compound; space group; system; functional; remark; substitutional energy [eV]
Ge7Si3; Cm; Sb substituting for Ge (site 1 of 7), 1 in 21; revPBE; doubtful: it includes the strain energy of another functional's geometry; 0.9
ruthenium; Fm-3m; substitutional vanadium dopant, 1 out of 27; PBEsol; -; -0.4
Mg2Hf3O8; P63mc; indium on the magnesium site (4-fold site), 1 out of 4; LDA; doubtful: it includes the strain energy of another functional's geometry; 4.2
nevskite (bismuth monoselenide); -; nitrogen on the selenium site (site 1 of 3), 1 out of 18; LDA; doubtful: it includes the strain energy of another functional's geometry; 2.0
SnSi2CGe2; P3m1; phosphorus on the carbon site, 1 out of 4; PET-OMAD-S (machine-learned potential); -; -1.3
PdNi2; I4/mmm; gold on the nickel site, 1 out of 18; SevenNet-l3i5 (machine-learned potential); -; 0.2
WVO4; P-6m2; arsenic on the oxygen site (next to 3 W), 1 out of 16; r2SCAN; doubtful: it includes the strain energy of another functional's geometry; 4.8
BaCd2P2; P-3m1; sulfur on the phosphorus site, 1 out of 12; r2SCAN; -; -0.4
Li2AuGa; F-43m; silicon on the gallium site, 1 out of 8; vdW-DF-cx; doubtful: it includes the strain energy of another functional's geometry; 0.1
Hf2NbTi5Si8; Pmm2; sodium on the hafnium site (site 1 of 2), 1 out of 4; PBEsol; -; 2.4
BaAgBi; P63/mmc; rubidium on the barium site, 1 out of 8; PBE; doubtful: it includes the strain energy of another functional's geometry; 1.5
Al3S4; I41/amd; lead on the aluminum site (6-fold site), 1 out of 12; PBEsol; -; 1.7
HfSnS3Se; P3m1; bromine on the sulfur site (site 2 of 3), 1 out of 12; PET-OMat-S+D3(BJ) (machine-learned potential); -; 0.2
TaP; I41md; V substituting for Ta, 1 in 18; r2SCAN; -; 0.5
SiGe; Pmma; aluminum on the silicon site, 1 out of 16; rev-vdW-DF2; doubtful: it includes the strain energy of another functional's geometry; 0.2
TiSn2Se6; P-3m1; Sb substituting for Sn, 1 in 8; PBE+D3(BJ); -; 0.7